According to r²SCAN+D3(BJ), rhombohedral HfSeHBr (R3m, no. 160) has an elastic constant C13 of 7.71 GPa, an elastic constant C33 of 42.95 GPa, an elastic constant C44 of 8.94 GPa and a Poisson's ratio (Hill average) of 0.249.
At the PBEsol level, tetragonal Ba2InO3Br (P4/nmm, no. 129) shows an elastic constant C13 of 35.86 GPa, an elastic constant C33 of 68.42 GPa, an elastic constant C44 of 29.39 GPa, a Poisson's ratio (Hill average) of 0.274, a longitudinal speed of sound in a polycrystal of 4.074 km/s and a transverse speed of sound in a polycrystal of 2.274 km/s.
According to PBEsol, trigonal PbBiPO6 (P312, no. 149) has an elastic constant C13 of 60.77 GPa, an elastic constant C33 of 114.9 GPa, an elastic constant C44 of 39.29 GPa, a Poisson's ratio (Hill average) of 0.330, a longitudinal speed of sound in a polycrystal of 4.718 km/s and a transverse speed of sound in a polycrystal of 2.375 km/s.
According to PBEsol, tetragonal Bi2Sb4O8BrCl (I4/mmm, no. 139) has an elastic constant C13 of 36.61 GPa, an elastic constant C33 of 91.20 GPa, an elastic constant C44 of 25.71 GPa, a Poisson's ratio (Hill average) of 0.282, a longitudinal speed of sound in a polycrystal of 4.208 km/s and a transverse speed of sound in a polycrystal of 2.318 km/s.
At the r2SCAN level, tetragonal Ru5Mn3 (I4/mmm, no. 139) (remark: not the ground state; doubtful) shows an elastic constant C13 of 174.7 GPa, an elastic constant C33 of 214.5 GPa, an elastic constant C44 of 134.8 GPa, a largest spin moment on one atom of 3.592 μB, a Poisson's ratio (Hill average) of 0.317 and a longitudinal speed of sound in a polycrystal of 5.423 km/s.
At the r2SCAN level, Mg2AsBiO6 (R3) (on the lattice of Mg2ScBiO6) shows an elastic constant C13 of 81.89 GPa, an elastic constant C33 of 204.5 GPa, an elastic constant C44 of 63.09 GPa, a Poisson's ratio (Hill average) of 0.289, a longitudinal speed of sound in a polycrystal of 6.055 km/s and a transverse speed of sound in a polycrystal of 3.300 km/s.
At the r²SCAN+D3(BJ) level, trigonal Ca2PbI6 (P-31m, no. 162) shows an elastic constant C13 of 7.05 GPa, an elastic constant C33 of 17.04 GPa, an elastic constant C44 of 5.33 GPa and a Poisson's ratio (Hill average) of 0.267.
According to r2SCAN, Ti2C (P-3m1) has an elastic constant C13 of 44.42 GPa, an elastic constant C33 of 275.1 GPa, an elastic constant C44 of 19.43 GPa and a Poisson's ratio (Hill average) of 0.323.
According to r²SCAN+rVV10, 1T-VSeS (P3m1, no. 156) has an elastic constant C13 of 15.10 GPa, an elastic constant C33 of 44.10 GPa, an elastic constant C44 of 14.18 GPa and a Poisson's ratio (Hill average) of 0.220.
According to N12, rhombohedral KTlBr2 (R-3m, no. 166) has an elastic constant C13 of 12.34 GPa, an elastic constant C33 of 21.02 GPa, an elastic constant C44 of 11.14 GPa, a Poisson's ratio (Hill average) of 0.295, a longitudinal speed of sound in a polycrystal of 2.349 km/s and a transverse speed of sound in a polycrystal of 1.267 km/s.
According to r²SCAN+D3(BJ), rhombohedral TaS2 (R3m, no. 160) (P = 6 GPa) has an elastic constant C13 of 30.46 GPa, an elastic constant C33 of 127.5 GPa, an elastic constant C44 of 28.08 GPa and a Poisson's ratio (Hill average) of 0.269.
At the r2SCAN level, hexagonal KTaSe2 (P63/mmc, no. 194) shows an elastic constant C13 of 32.31 GPa, an elastic constant C33 of 136.2 GPa, an elastic constant C44 of 40.79 GPa, a Poisson's ratio (Hill average) of 0.233, a longitudinal speed of sound in a polycrystal of 4.248 km/s and a transverse speed of sound in a polycrystal of 2.508 km/s.
According to r2SCAN, tetragonal ScSb2O4Cl (P4/mmm, no. 123) has an elastic constant C13 of 37.89 GPa, an elastic constant C33 of 103.3 GPa, an elastic constant C44 of 33.75 GPa, a Poisson's ratio (Hill average) of 0.261, a longitudinal speed of sound in a polycrystal of 5.453 km/s and a transverse speed of sound in a polycrystal of 3.103 km/s.
According to r2SCAN, Y2Mn3RuSi4 (P-4m2) has an elastic constant C13 of 80.02 GPa, an elastic constant C33 of 217.2 GPa, an elastic constant C44 of 101.6 GPa, a largest spin moment on one atom of 3.078 μB, a Poisson's ratio (Hill average) of 0.234 and a longitudinal speed of sound in a polycrystal of 6.525 km/s.
According to r2SCAN, TiCr2Pd9 (P4/mmm) has an elastic constant C13 of 143.0 GPa, an elastic constant C33 of 225.5 GPa, an elastic constant C44 of 95.03 GPa, a largest spin moment on one atom of 3.452 μB, a Poisson's ratio (Hill average) of 0.325 and a longitudinal speed of sound in a polycrystal of 5.023 km/s.
At the HSE06 level, tetragonal PtAg3 (I4/mmm, no. 139) (cell parameters taken from PtZn3) shows an elastic constant C13 of 243.0 GPa, an elastic constant C33 of 346.6 GPa, an elastic constant C44 of 97.13 GPa and a Poisson's ratio (Hill average) of 0.400.
At the optB88-vdW level, rhombohedral K2TeI6 (R-3, no. 148) shows an elastic constant C13 of 10.74 GPa, an elastic constant C33 of 16.18 GPa, an elastic constant C44 of 7.06 GPa and a Poisson's ratio (Hill average) of 0.348.
At the r2SCAN level, hexagonal CoPtNi6 (P-6m2, no. 187) shows an elastic constant C13 of 145.9 GPa, an elastic constant C33 of 365.9 GPa, an elastic constant C44 of 57.85 GPa, a largest spin moment on one atom of 2.103 μB, a Poisson's ratio (Hill average) of 0.381 and a longitudinal speed of sound in a polycrystal of 5.146 km/s.
According to r²SCAN+D3(BJ), rhombohedral Bi2S2Se (R-3m, no. 166) has an elastic constant C13 of 19.23 GPa, an elastic constant C33 of 36.41 GPa, an elastic constant C44 of 18.24 GPa and a Poisson's ratio (Hill average) of 0.250.
According to r2SCAN, Ta3Al (P4/mmm) (on the lattice of V3Al) has an elastic constant C13 of 327.8 GPa, an elastic constant C33 of 535.3 GPa, an elastic constant C44 of 148.1 GPa, a Poisson's ratio (Hill average) of 0.354, a longitudinal speed of sound in a polycrystal of 5.850 km/s and a transverse speed of sound in a polycrystal of 2.778 km/s.
At the r2SCAN level, tetragonal ZrTaCoSi2 (I-4m2, no. 119) shows an elastic constant C13 of 122.3 GPa, an elastic constant C33 of 304.2 GPa, an elastic constant C44 of 55.32 GPa, a largest spin moment on one atom of 1.504 μB, a Poisson's ratio (Hill average) of 0.330 and a longitudinal speed of sound in a polycrystal of 5.578 km/s.
According to rVV10, trigonal VPt2SSe5 (P3m1, no. 156) (cell parameters taken from TaPt2SSe5) has an elastic constant C13 of 22.17 GPa, an elastic constant C33 of 22.06 GPa, an elastic constant C44 of 12.07 GPa, a largest spin moment on one atom of 1.409 μB and a Poisson's ratio (Hill average) of 0.287.
According to r2SCAN, tetragonal MnCo2Mg3 (P4/mmm, no. 123) has an elastic constant C13 of 46.60 GPa, an elastic constant C33 of 89.03 GPa, an elastic constant C44 of 58.21 GPa, a largest spin moment on one atom of 4.281 μB and a Poisson's ratio (Hill average) of 0.253.
According to r2SCAN, D019 Mn3Ga has an elastic constant C13 of 13.09 GPa, an elastic constant C33 of 151.1 GPa, an elastic constant C44 of 66.48 GPa, a largest spin moment on one atom of 3.661 μB, a Poisson's ratio (Hill average) of 0.080 and a longitudinal speed of sound in a polycrystal of 4.479 km/s. In experiments on it, the ordered moment is 2.4 μB (D0_19, for Mn).
At the HSE06 level, tetragonal Fe9Co2Ni (P4/mmm, no. 123) shows an elastic constant C13 of 113.2 GPa, an elastic constant C33 of 243.9 GPa, an elastic constant C44 of 99.87 GPa, a largest spin moment on one atom of 3.166 μB, a Poisson's ratio (Hill average) of 0.257 and a longitudinal speed of sound in a polycrystal of 6.046 km/s.
At the PBEsol level, tetragonal Zn4SSe2Te (I-42m, no. 121) shows an elastic constant C13 of 52.10 GPa, an elastic constant C33 of 87.48 GPa, an elastic constant C44 of 39.64 GPa, a Poisson's ratio (Hill average) of 0.305, a longitudinal speed of sound in a polycrystal of 4.403 km/s and a transverse speed of sound in a polycrystal of 2.333 km/s.
At the optB88-vdW level, tetragonal GaBP2 (P-4m2, no. 115) shows an elastic constant C13 of 60.79 GPa, an elastic constant C33 of 207.7 GPa, an elastic constant C44 of 91.93 GPa, a Poisson's ratio (Hill average) of 0.198, a Vickers hardness (empirical estimate) of 11.88 GPa and a longitudinal speed of sound in a polycrystal of 7.592 km/s.
According to PBEsol, tetragonal Rh4CoAl5 (P4/mmm, no. 123) has an elastic constant C13 of 139.4 GPa, an elastic constant C33 of 349.0 GPa, an elastic constant C44 of 124.4 GPa, a largest spin moment on one atom of 0.331 μB, a Poisson's ratio (Hill average) of 0.268 and a longitudinal speed of sound in a polycrystal of 6.769 km/s.
According to r2SCAN, tetragonal ZrPt3 (I4/mmm, no. 139) has an elastic constant C13 of 187.0 GPa, an elastic constant C33 of 339.3 GPa, an elastic constant C44 of 116.8 GPa, a Poisson's ratio (Hill average) of 0.314, a longitudinal speed of sound in a polycrystal of 4.644 km/s and a transverse speed of sound in a polycrystal of 2.417 km/s.
At the r2SCAN level, LiAgGa2Se4 (I-4) shows an elastic constant C13 of 40.61 GPa, an elastic constant C33 of 60.34 GPa, an elastic constant C44 of 26.84 GPa, a Poisson's ratio (Hill average) of 0.322, a longitudinal speed of sound in a polycrystal of 3.848 km/s and a transverse speed of sound in a polycrystal of 1.970 km/s.
According to HSE06, trigonal SrSn2Te3 (P-3m1, no. 164) has an elastic constant C13 of 30.42 GPa, an elastic constant C33 of 63.67 GPa, an elastic constant C44 of 37.96 GPa, a Poisson's ratio (Hill average) of 0.242, a longitudinal speed of sound in a polycrystal of 3.594 km/s and a transverse speed of sound in a polycrystal of 2.096 km/s.
According to r2SCAN, tetragonal PtPd2Al (P4/mmm, no. 123) (cell parameters taken from PtPd2In) has an elastic constant C13 of 102.2 GPa, an elastic constant C33 of 161.5 GPa, an elastic constant C44 of 65.93 GPa, a Poisson's ratio (Hill average) of 0.331, a longitudinal speed of sound in a polycrystal of 3.978 km/s and a transverse speed of sound in a polycrystal of 2.000 km/s.